Ba2PtZn3 in Fmmm was studied in r²SCAN, where its ⟨V_Bader⟩(Ba) equals 28.4 Å^3, its ⟨V_Bader⟩(Pt) equals 32.8 Å^3 and its ⟨V_Bader⟩(Zn) equals 24.2 Å^3.